DFT results

formula	space group	case	functional	theoretical electronic band gap [eV]
Li2InGaSe2Te2	P1, triclinic	-	PBEsol	0.30
Ba2MnO4	I4/mmm	-	BEEF-vdW	0.32
Na2ZnBr4	Cmmm, orthorhombic	+2% biaxial strain in the (001) plane, other dimensions held	HSE06	4.44
Al2B4N3As3	Amm2	-	HSE06+D3(BJ)	0.95
BaAu2P4	Fddd, orthorhombic	at 6 GPa	CAM-B3LYP	3.50
TaCoNiPt	F-43m, cubic	-	PBEsol	0.00
BaCaTe2	P4/mmm	-	r2SCAN	1.97
beta-TiPt	-	-	HSE06	0.00
rock-salt ScSe	Fm-3m, cubic	-3% biaxial strain in the (111) plane	TASK	0.00
BeCdZnSe3	Imm2, orthorhombic	-	LDA	1.38
CsAgAu2Se2	C2/m, monoclinic	-0.8% biaxial strain in the (001) plane	HSE06	2.55
Cs2HfBr5I	I4mm, tetragonal	+2% biaxial strain in the (110) plane	sX-LDA	3.29
B2 RuGa	-	-1.5% biaxial strain in the (001) plane	LDA	0.00
Mn3Co2	C2/c, monoclinic	-	PBEsol	0.00
InAu2Sb	P4/mmm, tetragonal	+1% uniaxial strain along [100]	PBEsol	0.00
AgRu2Al3In	Amm2, orthorhombic	+2.4% biaxial strain in the (001) plane	HSE06	0.00
ScRh4Al3	R-3m, rhombohedral	on the lattice of ScRh4Ga3	HISS	0.00
Ti2NbAl5	I4/mmm, tetragonal	-	MS2	0.00
In3AlNP3	Amm2, orthorhombic	-	r2SCAN	0.00
Ta2IrGe2	P4/mbm	-	MS0	0.00
SrCaLa2Ag2S6	Pm, monoclinic	-	r2SCAN	1.65
Hf3TiO8	Pmmm	at 1.5 GPa	HSE06	3.10
CaWO4	I41/a, tetragonal	-1.5% uniaxial strain along [001]	GW (G₀W₀@PBE)	6.04
Ag8Al3Ga3	Pm	Pm order with 42% unlike pairs	HSE12s	0.00